## BaPt2CuAgAu [Pma2], 2 + 2 superlattice
r2SCAN results
average distance from Ag to its 8 nearest neighbors: 2.819 Å